## gaseous Ir(HCOO)Cl2
ωB97M-V//ωB97X-D3(BJ) results
ground-state spin multiplicity: 3

## gaseous Ta(CH3O)4(HCHO)
ωB97M-V//ωB97X-D3(BJ) results
ground-state spin multiplicity: 2

## gaseous Cr(CO)4(PMe3)⁺, cation of: tetracarbonyl(trimethylphosphine)chromium
ωB97M-V//ωB97X-D3(BJ) results
remark: a ground state's spin is unsure
spin multiplicity of the ground state: 4

## gaseous Ru(CH3N(CH3)NH)Cl3
ωB97M-V//ωB97X-D3(BJ) results
remark: a ground state's spin is unsure
ground-state spin multiplicity: 1

## gaseous CoCp(CO)(thf), name: carbonyl(cyclopentadienyl)(tetrahydrofuran)cobalt
ωB97M-V//ωB97X-D3(BJ) results
remark: a ground state's spin is unsure
spin multiplicity of the ground state: 3

## gaseous Mo(NCMe)2⁺, rearranged, cation of: bis(acetonitrile)molybdenum
ωB97M-V//ωB97X-D3(BJ) results
spin multiplicity of the ground state: 6